| crystal | case | functional | remark | result |
|---|---|---|---|---|
| H_O (one H on an O site) in amorphous In-Ga-Zn oxide with In:Ga:Zn = 3:1:1 | charge +1, with H bonded to In at 2.02 Å, In at 2.04 Å, In at 2.33 Å, and 2.53 Å from the nearest O | DFT-r2SCAN | a learned potential made the glass; this method's wavenumbers just missed their lab check | highest H vibrational frequency in the harmonic approximation 1088 cm^-1; Bader charge on H -0.49 e |
| single gas-phase pair of neutral Cr and Co atoms | lowest electronic state found, head-on collision, by centre-of-mass energy | scalar-relativistic CCSD(T) | not checked against measurements | minimum approach distance at an energy of 10 eV 1.299 Å; minimum approach distance at an energy of 30 eV 1.113 Å; minimum approach distance at an energy of 100 eV 0.898 Å; minimum approach distance at an energy of 300 eV 0.699 Å; minimum approach distance at an energy of 1000 eV 0.512 Å; minimum approach distance at an energy of 3000 eV 0.3547 Å |